First-principles data

| crystal | space group | system | functional | result |
|---|---|---|---|---|
| WCu | P4/mmm | on the lattice of WIr | LDA | bulk resistivity × MFP, basal plane 6.396 10⁻¹⁶ Ω m²; bulk resistivity × MFP, c direction 9.948 10⁻¹⁶ Ω m² |
| LaPd3Au2 | P6/mmm | - | PBEsol | bulk resistivity × MFP, basal plane 21.72 10⁻¹⁶ Ω m²; bulk resistivity × MFP, c direction 11.16 10⁻¹⁶ Ω m²; polycrystalline Poisson's ratio ν (Hill average) 0.328; v_L (polycrystal) 4.191 km/s; polycrystalline transverse sound velocity 2.120 km/s; elastic Debye temperature θ_D 265.5 K |
| Mo2RuCu | P4mm | - | r2SCAN | bulk resistivity × MFP, basal plane 9.855 10⁻¹⁶ Ω m²; bulk resistivity × MFP, c direction 10.04 10⁻¹⁶ Ω m² |
| VRh2Ir | P4/mmm | - | r2SCAN | bulk resistivity × MFP, basal plane 9.988 10⁻¹⁶ Ω m²; bulk resistivity × MFP, c direction 9.695 10⁻¹⁶ Ω m² |